First-principles data

Crystal  Space group  System  Theory  Remark  Result
disilicon dinitride oxide  Cmc2<sub>1</sub>, orthorhombic  missing Si atom, M<sub>tot</sub> = 0 μ_B at q = -2, M<sub>tot</sub> = 1 μ_B at q = -3, metastable state at q = -2  r²SCAN  a lower electronic state was found; one vibration describes it poorly; such values missed their lab check  S (q = -2, from the q = -3 geometry) 22; 1D effective phonon energy ħΩ, charge -2, -2/-3 CCD 48 meV; S (q = -3, from the q = -2 geometry) 150; 1D effective phonon energy ħΩ, charge -3, -2/-3 CCD 23 meV
quartz (silica)  P3<sub>2</sub>21, trigonal  Au substituting for Si, net magnetization 0 μB (q = -1), 1 μB (q = -2)  DD-r²SCAN  a lower electronic state was found; one vibration describes it poorly; such values missed their lab check  S (q = -1, from the q = -2 geometry) 110; 1D effective phonon energy ħΩ, charge -1, -1/-2 CCD 19 meV; S (q = -2, from the q = -1 geometry) 110; 1D effective phonon energy ħΩ, charge -2, -1/-2 CCD 18 meV; photoluminescence linewidth at 0 K for recombination of a valence-band hole with the defect in charge state -2 0.51 eV
β-silicon nitride  -  complex of H at an interstitial site and C substituting for Si, net magnetization 0 μB (q = +1), 1 μB (q = 0)  HISS  one charge is never the lowest (negative U); one vibration describes it poorly; such values missed their lab check  S (q = +1, from the q = 0 geometry) 11; 1D effective phonon energy ħΩ, charge +1, +1/0 CCD 121 meV; S (q = 0, from the q = +1 geometry) 8.8; 1D effective phonon energy ħΩ, charge 0, +1/0 CCD 121 meV; free-to-bound emission linewidth at 0 K (electron capture in charge state +1) 0.54 eV; photoluminescence linewidth at 0 K for recombination of a valence-band hole with the defect in charge state 0 0.65 eV
monoclinic hafnium oxide  P2<sub>1</sub>/c, monoclinic  N substituting for O, 3-fold Hf-coordinated O site, mean distance 2.08 Å, total magnetic moment 0 μB for q = +3 and 1 μB for q = +2, metastable configuration for q = +2  HSE06  one charge is never the lowest (negative U); a lower electronic state was found; one vibration describes it poorly; such values missed their lab check  S (q = +3, from the q = +2 geometry) 29; 1D effective phonon energy ħΩ, charge +3, +3/+2 CCD 63 meV; S (q = +2, from the q = +3 geometry) 120; 1D effective phonon energy ħΩ, charge +2, +3/+2 CCD 32 meV